Compound & Space group & Case & Functional & Computed E$_g$ [eV] \\
\hline
In$_2$Al$_2$STe$_3$ & P3m1, No. 156 & -1% biaxial strain parallel to (0001) & PBEsol+D3(BJ) & 0.6 \\